We ran transition-state theory on optB88-vdW//r²SCAN+rVV10 on the reaction Si(OH)(OtBu)3 → C12H27O4Si* + H* (by O-H scission, and then H2O leaves to the gas; Si(OH)(OtBu)3 = tris(tert-butoxy)(hydroxy)silane) at a full inhibitor layer of (dimethylamino)trimethylsilane (bound by SiMe3(NMe2) + H* → SiC3H9* + C2H7N; 2.8 per nm²) on non-crystalline SiO<sub>2</sub> with 4.1 surface OH groups per square nanometer (1.45 nm² cell, gas at 10 Pa) (remark: not checked against measurements; a higher saddle may lie on the way; an unconfirmed saddle; one patch of a glass that a learned potential made; the slab has a lower form; with estimated vibrations) and found that its lg(k/s⁻¹) for the reaction starting from the adsorbed state, 250 °C is -14.9.
We ran transition-state theory on HSE06-D3(BJ)//r²SCAN+rVV10 on the reaction GaCl3 → GaCl2* + Cl* at a full inhibitor layer of aniline (bound by aniline + OH* → C6H6N* + H2O; 4.2 per nm²) on non-crystalline HfO<sub>2</sub> with 6.7 surface OH groups per square nanometer (1.19 nm² cell, gas at 10 Pa) (remark: not checked against measurements; from a constrained structure, not a true saddle; one patch of a glass that a learned potential made; the constraint may raise the top; with estimated vibrations) and found that its lg(k/s⁻¹) for the reaction starting from the adsorbed state, 250 °C is 3.5.
When the reaction ZrCl4 → ZrCl3* + Cl* at a full inhibitor layer of butanethiol (bound by BuSH → C4H9S* + ½ H2; 5.6 per nm²) on bare (100) face of TiN (1.78 nm² cell, gas at 10 Pa) is calculated with transition-state theory on rev-vdW-DF2//r²SCAN+rVV10 (remark: not checked against measurements; from a constrained structure, not a true saddle; other bonds change too; the inhibitors move aside, over an unknown barrier; the reference layer relaxed to a lower form; the top is only an upper limit; the top may be a constrained point on the way into the layer; with estimated vibrations), the lg(k/s⁻¹) for the reaction starting from the adsorbed state, 250 °C is -18.2.
When the reaction C6H15Si* + H2 → C6H16Si + H* at a full inhibitor layer of butyl(dimethylamino)dimethylsilane (bound by SiMe2(nBu)(NMe2) + H* → SiC6H15* + C2H7N; 2.7 per nm²) on non-crystalline Al<sub>2</sub>O<sub>3</sub> with 7.2 surface OH groups per square nanometer (1.11 nm² cell, gas at 10 Pa) is calculated with transition-state theory on rev-vdW-DF2//r²SCAN+rVV10 (remark: r2SCAN+rVV10 missed its lab check on layers' densities and losses; one patch of a glass that a learned potential made; the slab has a lower form; with estimated vibrations), the lg(k/s⁻¹) for the reaction starting from the adsorbed state, 250 °C is -9.9.
We ran transition-state theory on rev-vdW-DF2//r²SCAN+rVV10 on the reaction [C4H7O2]* + HfCl4 → Cl* + [C4H7O2]HfCl3* at a full inhibitor layer of butanoic acid (bound by nPrCOOH → C4H7O2* + ½ H2; 6.1 per nm²), less one molecule per cell, on bare Cu(111) (1.48 nm² cell, gas at 10 Pa) (remark: not checked against measurements; from a constrained structure, not a true saddle; the top may be a constrained point on the way into the layer; with estimated vibrations) and found that its lg(k/s⁻¹) for the reaction starting from the adsorbed state, 250 °C is 1.0.
When the reaction SiH3(NSi2H6) → SiH3* + NSi2H6* at a full inhibitor layer of butanethiol (bound by BuSH → C4H9S* + ½ H2; 6.1 per nm²), less one molecule per cell, on clean W(110) surface (1.48 nm² cell, gas at 10 Pa) is calculated with transition-state theory on optB88-vdW//r²SCAN+rVV10 (remark: not checked against measurements; from a constrained structure, not a true saddle; other bonds change too; the inhibitors move aside, over an unknown barrier; the reference layer relaxed to a lower form; the top may be a constrained point on the way into the layer; with estimated vibrations), the lg(k/s⁻¹) for the reaction starting from the adsorbed state, 250 °C is 4.0.
When the reaction [C4H9Si]H* + HfCl4 → [C4H9Si]HfCl3* + HCl at a full inhibitor layer of butylsilane (bound by SiH3(nBu) → SiC4H10* + H2; 6.3 per nm²), less one molecule per cell, on clean Ru(0001) surface (1.57 nm² cell, gas at 10 Pa) is calculated with transition-state theory on optB88-vdW//r²SCAN+rVV10 (remark: not checked against measurements; from a constrained structure, not a true saddle; the reference layer relaxed to a lower form; the top may be a constrained point on the way into the layer; with estimated vibrations), the lg(k/s⁻¹) for the reaction starting from the adsorbed state, 250 °C is -17.1.